{"formula": "the reaction N2* → 2 N* on Ru(0001) precovered with 9.8 NH per nm²", "case": "1.02 nm² cell", "xc": "harmonic transition-state theory on RPBE//rev-vdW-DF2", "remark": "the barrier may be too high, as the path starts above the reactants' lowest state; the layer rearranges into a higher form than its reference, and a lower one may exist", "log10(k_rev/s⁻¹) at 300 °C, per site at unit coverages": -3.2, "log10 of the reactive sticking coefficient at 300 °C, neglecting site blocking by the layer": -30.5}
{"formula": "MoOI₄* dissociation to MoI₄* + O* over the hexagonal MoSi₂(10-11) surface with Si termination", "xc": "harmonic transition-state theory on optB88-vdW//rev-vdW-DF2", "remark": "the same calculation in rev-vdW-DF2 missed its lab check on barriers; the surface itself rearranges; the saddle has no imaginary mode on a rigid slab; further bonds break past the saddle", "log10(k_rev/s⁻¹) at 300 °C, per site at unit coverages": 4.8}
{"formula": "the reaction CHC* → C2* + H* on Mo(110) precovered with 14.3 O per nm²", "case": "1.12 nm² cell", "xc": "harmonic transition-state theory on optB88-vdW//rev-vdW-DF2", "remark": "the same calculation in rev-vdW-DF2 missed its lab check on clean surfaces' barriers; the surface itself rearranges; the layer rearranges into a higher form than its reference, and a lower one may exist; an adsorbed atom has sunk below the surface; the search may have missed a lower arrangement of the layer; no saddle, and the path may rise further", "log10(k_rev/s⁻¹) at 300 °C, per site at unit coverages": -1.5}
{"formula": "the reaction SiH4* → SiH3* + H* on Si-terminated C54-TiSi2(111) precovered with 3.7 N(CH3)2 per nm²", "case": "1.36 nm² cell", "xc": "harmonic transition-state theory on optB88-vdW//rev-vdW-DF2", "remark": "the same calculation in rev-vdW-DF2 missed its lab check on clean surfaces' barriers; the barrier may be far too high, as the top wasn't joined to the reactant; no saddle, as the path falls straight to the products", "log10(k_rev/s⁻¹) at 300 °C, per site at unit coverages": 5.8, "log10 of the reactive sticking coefficient at 300 °C, neglecting site blocking by the layer": -6.1}